Simulation summary

Within LAK on r²SCAN geometries, an O atom (bonded to 4 In; 2.67 Å from the defect) at an O vacancy holding one H (charge +1; as H on metal; the missing O was bonded to 1 In and 3 Zn; nearest metals In at 2.0 Å, Zn at 2.1 Å, Zn at 2.2 Å, Zn at 2.7 Å and Zn at 3.2 Å) in amorphous oxide with a metal composition of In:Ga:Zn = 3:1:1 (remark: such values missed their lab check; a learned potential made the glass) is found to have a quadrupole coupling C_Q of ¹⁷O of 2.86 MHz.
Within LAK on r²SCAN geometries, an O atom (bonded to 1 In, 1 Ga and 1 Zn; 2.74 Å from the defect) at interstitial H (charge -1; as H on metal; nearest metals In at 1.8 Å, Zn at 2.0 Å, In at 2.2 Å, In at 2.7 Å and Zn at 2.8 Å) in amorphous InGaZnO4 (remark: such values missed their lab check; a learned potential made the glass; usually not the lowest form at this charge) is found to have a quadrupole coupling C_Q of ¹⁷O of 4.47 MHz.
Within LAK on r²SCAN geometries, an O atom (bonded to 2 In and 2 Zn at 2.07 to 2.11 Å) in a-In-Zn-O (cation ratio In:Zn = 2:1) (sample 2, generated by quenching, no defect introduced) (remark: such values missed their lab check; a learned potential made the glass; the sign means little, as η is near 1) is found to have a quadrupole coupling C_Q of ¹⁷O of -3.06 MHz.
An O atom (bonded to 3 In and 1 Zn at 1.89 to 2.22 Å) in amorphous oxide with a metal composition of In:Ga:Zn = 2:1:1 (sample 5, generated by quenching, no defect introduced) was studied in r²SCAN with semicore states (remark: such values missed their lab check; a learned potential made the glass), where its quadrupole coupling C_Q of ¹⁷O equals 1.60 MHz.
An O atom (bonded to 1 In and 3 Zn; 3.88 Å from the defect) at interstitial H (charge +1; as a hydroxyl; nearest metals Ga at 2.5 Å, Zn at 2.5 Å, Zn at 2.6 Å, Zn at 2.7 Å and In at 2.8 Å) in amorphous oxide with a metal composition of In:Ga:Zn = 1:1:4 was studied in LAK on r²SCAN geometries (remark: such values missed their lab check; a learned potential made the glass), where its quadrupole coupling C_Q of ¹⁷O equals 2.72 MHz.
An O atom (bonded to 2 In, 1 Ga and 1 Zn at 1.90 to 2.36 Å) in amorphous oxide with a metal composition of In:Ga:Zn = 2:1:2 (sample 3, generated by quenching, no defect introduced) was studied in LAK on r²SCAN geometries (remark: such values missed their lab check; a learned potential made the glass), where its quadrupole coupling C_Q of ¹⁷O equals -3.63 MHz.
An O atom (bonded to 2 In and 1 Ga; 3.82 Å from the defect) at interstitial H (charge -1; as a hydroxyl; nearest metals Ga at 2.4 Å, Zn at 2.6 Å, In at 3.0 Å, Ga at 3.1 Å and Zn at 3.3 Å) in amorphous oxide with a metal composition of In:Ga:Zn = 1:3:2 was studied in r2SCAN (remark: such values missed their lab check; a learned potential made the glass; metals trap two of the electrons, and in HSE06 such forms are almost never as stable as charge +1; includes a lasting rearrangement of the glass), where its quadrupole coupling C_Q of ¹⁷O equals 5.65 MHz and its field-gradient asymmetry η equals 0.05.
Within HSE06 on r²SCAN geometries, an O atom (bonded to 4 In; 3.74 Å from the defect) at an O vacancy (charge +2; the missing O was bonded to 4 In; nearest metals In at 2.0 Å, In at 2.4 Å, In at 2.5 Å, In at 2.7 Å and In at 3.2 Å) in In₂O₃ (amorphous) (remark: such values missed their lab check; a learned potential made the glass; includes a lasting rearrangement of the glass) is found to have a quadrupole coupling C_Q of ¹⁷O of 5.52 MHz.